We ran r2SCAN on ZrAuGa (F-43m) and found that its distance between the nearest gold and gallium atoms is 2.71 angstrom and its distance between the nearest zirconium and gold atoms is 2.71 angstrom.
When Sr3Zn8In3 (Immm) is calculated with r2SCAN, the closest Zn–Zn contact distance is 2.62 angstrom, the distance between the nearest zinc and indium atoms is 2.73 angstrom and the distance between the nearest strontium and zinc atoms is 3.21 angstrom.
When KTlGeS3 (C2/m) is calculated with r²SCAN+rVV10, the distance between the nearest germanium and sulfur atoms is 2.17 angstrom, the distance between the nearest thallium and sulfur atoms is 2.98 angstrom and the distance between the nearest potassium and sulfur atoms is 3.25 angstrom.
When MgV3O8 (P21/c) is calculated with r²SCAN+U, the distance between the nearest vanadium and oxygen atoms is 1.62 angstrom and the distance between the nearest magnesium and oxygen atoms is 2.00 angstrom.
We ran r2SCAN on NiPt2Al4 (R-3m) and found that its distance between the nearest platinum and aluminum atoms is 2.53 angstrom and its distance between the nearest nickel and aluminum atoms is 2.58 angstrom.
We ran r2SCAN on Gd3PuB24 (P4/mmm) and found that its closest B–B contact distance is 1.63 angstrom, its distance between the nearest gadolinium and boron atoms is 2.99 angstrom and its distance between the nearest plutonium and boron atoms is 3.02 angstrom.
We ran r²SCAN+U on Tl2U3SbO12 (C2/m) and found that its distance between the nearest antimony and oxygen atoms is 1.98 angstrom, its distance between the nearest uranium and oxygen atoms is 2.06 angstrom and its distance between the nearest thallium and oxygen atoms is 2.76 angstrom.
We ran r²SCAN+rVV10 on ordered Sr3SbAs0.5P0.5 (P21/c) and found that its distance between the nearest strontium and phosphorus atoms is 2.97 angstrom, its distance between the nearest strontium and arsenic atoms is 3.02 angstrom and its distance between the nearest strontium and antimony atoms is 3.31 angstrom.
We ran r²SCAN+rVV10 on Tl3NdBi2S6 (C2/m) and found that its distance between the nearest bismuth and sulfur atoms is 2.83 angstrom, its distance between the nearest neodymium and sulfur atoms is 2.84 angstrom and its distance between the nearest thallium and sulfur atoms is 3.19 angstrom.
We ran r2SCAN on Pt5Cu6Zn (Immm) and found that its distance between the nearest platinum and copper atoms is 2.58 angstrom and its distance between the nearest platinum and zinc atoms is 2.63 angstrom.
We ran r2SCAN on Mg3Au2Ga (P4/mmm) and found that its distance between the nearest magnesium and gold atoms is 2.81 angstrom and its distance between the nearest magnesium and gallium atoms is 2.91 angstrom.
When Zr3Co2Cu3 (P-62m) is calculated with r2SCAN, the distance between the nearest zirconium and cobalt atoms is 2.59 angstrom and the closest Cu–Cu contact distance is 2.61 angstrom.
When RhPdSn (Pnma) is calculated with r2SCAN, the distance between the nearest rhodium and tin atoms is 2.64 angstrom and the distance between the nearest palladium and tin atoms is 2.73 angstrom.
We ran r2SCAN on Sr3LaMg8 (R3m) and found that its closest Mg–Mg contact distance is 3.14 angstrom, its distance between the nearest strontium and magnesium atoms is 3.68 angstrom and its distance between the nearest lanthanum and magnesium atoms is 3.70 angstrom.
We ran r2SCAN on Ti5MoMn4 (P4/mmm) and found that its distance between the nearest titanium and manganese atoms is 2.66 angstrom and its distance between the nearest titanium and molybdenum atoms is 2.69 angstrom.
When Nb3WB4 (Pm) is calculated with r2SCAN, the closest B–B contact distance is 1.88 angstrom, the distance between the nearest tungsten and boron atoms is 2.35 angstrom and the distance between the nearest niobium and boron atoms is 2.37 angstrom.
When BaPdInGa (R3m) is calculated with r2SCAN, the distance between the nearest palladium and gallium atoms is 2.61 angstrom, the distance between the nearest palladium and indium atoms is 2.82 angstrom and the distance between the nearest barium and gallium atoms is 3.51 angstrom.
We ran r²SCAN+U on Co2O(AsO4) (Pnnm) and found that its distance between the nearest arsenic and oxygen atoms is 1.68 angstrom and its distance between the nearest cobalt and oxygen atoms is 1.87 angstrom.
When RaHf(AsO4)2 (C2/m) is calculated with r2SCAN, the distance between the nearest arsenic and oxygen atoms is 1.66 angstrom, the distance between the nearest hafnium and oxygen atoms is 2.03 angstrom and the distance between the nearest radium and oxygen atoms is 2.88 angstrom.
When Cs2RhF6 (I4/mmm) is calculated with r2SCAN, the distance between the nearest rhodium and fluorine atoms is 1.90 angstrom and the distance between the nearest cesium and fluorine atoms is 3.15 angstrom.
When Al2SeS2 (I41md) is calculated with r²SCAN+rVV10, the distance between the nearest aluminum and sulfur atoms is 2.27 angstrom and the distance between the nearest aluminum and selenium atoms is 2.34 angstrom.
When Tl2CuZnF6 (I4/mmm) is calculated with r2SCAN, the distance between the nearest copper and fluorine atoms is 1.92 angstrom, the distance between the nearest zinc and fluorine atoms is 1.95 angstrom and the distance between the nearest thallium and fluorine atoms is 2.86 angstrom.
We ran r2SCAN on Sc4ZrCo (P4/mmm) and found that its distance between the nearest scandium and cobalt atoms is 2.72 angstrom, its closest Sc–Sc contact distance is 3.03 angstrom and its closest Zr–Zr contact distance is 3.19 angstrom.
We ran r²SCAN+U on K4NiPd3O8 (C2/m) and found that its distance between the nearest palladium and oxygen atoms is 2.02 angstrom, its distance between the nearest nickel and oxygen atoms is 2.08 angstrom and its distance between the nearest potassium and oxygen atoms is 2.45 angstrom.